C16H12N8Se2 (space group P-1), at 3 GPa
functional: rVV10
remark: doubtful
hole mass (harmonic mean over directions): 2.556 m_e

CaCdHP (space group #166)
functional: DFT-PBEsol
hole mass (harmonic mean over directions): 0.295 m_e
shear modulus (Hill average): 38.60 GPa
Young's modulus (Hill average): 94.26 GPa
elastic constant C11: 120.0 GPa
elastic constant C12: 40.53 GPa

C4H5BrClN3 (space group P-1), at 1.5 GPa
functional: DFT (LDA)
remark: doubtful
hole mass (harmonic mean over directions): 1.363 m_e

BaCaAl4Se4Te4 (space group C222), -0.75% uniaxial strain along [010]
functional: EV93
hole mass (harmonic mean over directions): 0.691 m_e

C12H8N2O4 (space group #2), at 1 GPa
functional: PBEsol+D3(BJ)
remark: doubtful
hole mass (harmonic mean over directions): 5.092 m_e

CdSe2Sn (space group #156)
functional: DFT-PBEsol
hole mass (harmonic mean over directions): 0.691 m_e

Cl6Cs2KRh (space group #225)
functional: DFT-PBEsol
hole mass (harmonic mean over directions): 3.559 m_e
median energy of the optical transitions: 8.213 eV

C2H4O2SSe (space group #7), at 4.5 GPa
functional: DFT (LDA)
hole mass (harmonic mean over directions): 1.153 m_e

AgF2H (space group #194), +0.8% biaxial strain in the (0001) plane
functional: HISS
remark: doubtful
hole mass (harmonic mean over directions): 4.915 m_e

Cs4N8TaV3 (space group #115)
functional: DFT-r2SCAN
remark: doubtful
hole mass (harmonic mean over directions): 0.343 m_e

GaIn3Te4, nanosheet, -1.5% uniaxial strain along a shortest lattice vector
functional: DFT-PBEsol
hole mass (harmonic mean over directions): 0.230 m_e
energy relative to the unstrained cell: 1.325 meV/atom
uniaxial stress, positive in tension: -0.716 N/m

CO2-III (space group #64), -2.4% uniaxial strain along [100]
functional: r2SCAN-L
hole mass (harmonic mean over directions): 3.255 m_e

GeN4SiZr (space group #74)
functional: DFT-HSE06
remark: doubtful
hole mass (harmonic mean over directions): 0.673 m_e

Mg2SeS (space group P-4m2), -3% uniaxial strain along [100], other dimensions held
functional: PBEsol+D3(BJ)
remark: doubtful
hole mass (harmonic mean over directions): 0.569 m_e

Cl2F3ISi (space group #64)
functional: r2SCAN+D4+SOC
hole mass (harmonic mean over directions): 1.437 m_e

O5V2 (space group #55), +1.5% shear strain between [010] and [001]
functional: DFT-PBEsol
remark: doubtful: it relaxed to a cell whose proportions differ from the given one's by over 8%
hole mass (harmonic mean over directions): 2.704 m_e
energy relative to the unstrained cell: 0.290 meV/atom
shear stress: 0.443 GPa

Ga2Te3 (space group #109), on the lattice of Al2Te3
functional: vdW-DF2
hole mass (harmonic mean over directions): 0.292 m_e
experimental value: unstrained Ga2Te3 (α, cubic, F-43m): hole mass = 0.23 m_e

corundum-type In2O3 (space group #167), +6.75% shear strain between [1-100] and [11-20]
functional: r2SCAN+D4
remark: doubtful
hole mass (harmonic mean over directions): 1.381 m_e

Br2I2Rb2Sn (space group #139), on the lattice of Rb2GeBr2I2
functional: AM05
hole mass (harmonic mean over directions): 0.067 m_e

AgGaS3Zn (space group #8), +2% biaxial strain in the (001) plane
functional: HLE17
remark: doubtful
hole mass (harmonic mean over directions): 1.468 m_e

O3SnSr (space group #74), +3.6% uniaxial strain along [010], other dimensions held
functional: DFT-r2SCAN
remark: doubtful
hole mass (harmonic mean over directions): 1.699 m_e

Ba2NiO6Pt (space group #156)
functional: WC
remark: doubtful
hole mass (harmonic mean over directions): 4.606 m_e

N2O (space group #62)
functional: GLLB-SC
remark: doubtful
hole mass (harmonic mean over directions): 3.410 m_e

F3HSi (space group #173), at 8 GPa
functional: r2SCAN+D3(BJ)
remark: doubtful
hole mass (harmonic mean over directions): 5.651 m_e

C18H12N4 (space group #2), at 1 GPa
functional: SCC-DFTB+LJ (tight binding)
remark: doubtful
hole mass (harmonic mean over directions): 2.113 m_e

La4O4S3Se (space group #8), at 6 GPa
functional: PBEsol+D3
remark: doubtful
hole mass (harmonic mean over directions): 0.868 m_e

CuFSeSr (space group #129), -0.75% biaxial strain in the (001) plane
functional: DFT (LDA)
hole mass (harmonic mean over directions): 0.566 m_e

Mg4Se2Te3Zn (space group #12)
functional: DFT-PBEsol
remark: doubtful
hole mass (harmonic mean over directions): 0.498 m_e

NaLaIn2I6 (space group R3), -4.5% uniaxial strain along [0001], other dimensions held
functional: r2SCAN-L
hole mass (harmonic mean over directions): 1.651 m_e

GeO4Sn (space group #14)
functional: DFT-r2SCAN
hole mass (harmonic mean over directions): 1.440 m_e

Ca2O10Sb2U (space group #12)
functional: PBEsol+U
hole mass (harmonic mean over directions): 1.926 m_e

BaCs2Pb2Te4 (space group #12)
functional: DFT-r2SCAN
hole mass (harmonic mean over directions): 1.139 m_e